| crystal | space group | system | method | remark | result |
|---|---|---|---|---|---|
| MgAl<sub>2</sub>O<sub>4</sub> spinel | Fd-3m | (001) biaxial strain, ε = -3% | TPSS | - | energy relative to the unstrained cell 14.71 meV/atom; mean in-plane stress, positive in tension -8.247 GPa |
| wurtzite ZnO | P6<sub>3</sub>mc | +2% uniaxial strain parallel to [0001] | LDA+U | - | energy relative to the unstrained cell 1.981 meV/atom |
| Zn<sub>2</sub>SSe | P3m1 | (0001) biaxial strain, ε = -0.8% | SevenNet-0 (machine-learned potential) | - | energy relative to the unstrained cell 1.056 meV/atom; mean in-plane stress, positive in tension -0.974 GPa |
| rocksalt CaS | - | (111) biaxial strain, ε = +1.6% | LDA | - | energy relative to the unstrained cell 4.210 meV/atom; mean in-plane stress, positive in tension 1.899 GPa |
| cubic diamond (C) | - | (001) biaxial strain, ε = -1.6% | PET-OMAD-S (machine-learned potential) | - | energy relative to the unstrained cell 10.01 meV/atom; mean in-plane stress, positive in tension -18.34 GPa |
| zincblende BeTe | - | (001) biaxial strain, ε = +1.5% | PET-OMAD-S (machine-learned potential) | - | energy relative to the unstrained cell 3.068 meV/atom; mean in-plane stress, positive in tension 1.457 GPa |
| hexagonal diamond Si | P6<sub>3</sub>/mmc | +1.5% uniaxial strain parallel to [11-20] | PBE | - | energy relative to the unstrained cell 2.299 meV/atom; uniaxial stress, positive in tension 2.393 GPa |
| gamma TiAl | - | (001) biaxial strain, ε = -3% | PBEsol | doubtful | energy relative to the unstrained cell 14.98 meV/atom |
| GaBPSb | P3m1 | -1.5% uniaxial strain parallel to [0001] | PBE | - | energy relative to the unstrained cell 3.115 meV/atom; uniaxial stress, positive in tension -3.335 GPa |
| CaC2-I | I4/mmm | +3% uniaxial strain along [110], other dimensions held | PBEsol | - | energy relative to the unstrained cell 3.998 meV/atom; uniaxial stress, positive in tension 2.861 GPa |
| 9R Li | R-3m | +2.25% shear deformation between [11-20] and [0001] | MEAM (force field) | - | energy relative to the unstrained cell 0.142 meV/atom; shear stress 0.095 GPa |
| TiSiC2 | R3m | +1% biaxial strain in the (0001) plane | WC | - | energy relative to the unstrained cell 2.751 meV/atom; mean in-plane stress, positive in tension 3.882 GPa |
| rock-salt TiN | Fm-3m | +2.4% uniaxial strain along [111], other dimensions held | MEAM (force field) | - | energy relative to the unstrained cell 9.235 meV/atom; uniaxial stress, positive in tension 12.62 GPa |
| MgGeN<sub>2</sub> | R3m | (0001) biaxial strain, ε = +1.2% | PET-MAD-S 1.6 (machine-learned potential) | - | energy relative to the unstrained cell 3.761 meV/atom; mean in-plane stress, positive in tension 4.020 GPa |
| Al<sub>2</sub>BAs<sub>3</sub> | P3m1 | +1.2% shear deformation between [1-100] and [0001] | PBEsol+D3(BJ) | - | energy relative to the unstrained cell 0.335 meV/atom; shear stress 0.461 GPa |
| zincblende GaSb | - | +1% uniaxial strain parallel to [001] | PW91 | - | energy relative to the unstrained cell 0.412 meV/atom; uniaxial stress, positive in tension 0.539 GPa |